Crystal & System & Theory & Remark & Na–O distance for the scissile bond (attacked to departing atom) [Å] & Interatomic distance from the attacked Na center to the O of the reacting molecule [Å] & Distance between the O of the molecule and the transferred H [Å] & Separation between the departing oxygen and the hydrogen being transferred [Å] \\
\hline
amorphous Na2Si2O5 & reaction Na-O + H2O → Na-OH + H-O of one molecule with one Na-O bond, at one 2.23 Å bond picked as typical, with the attacked Na bonded to 5 O, and the leaving O to 1 Si and 3 Na at angles of 97°, 97° and 134° to the bond, with the molecule beside it, before it reacts & r²SCAN+rVV10 & a learned potential made the glass; other bonds change too & 2.17 & 3.75 & 0.98 & 3.32 \\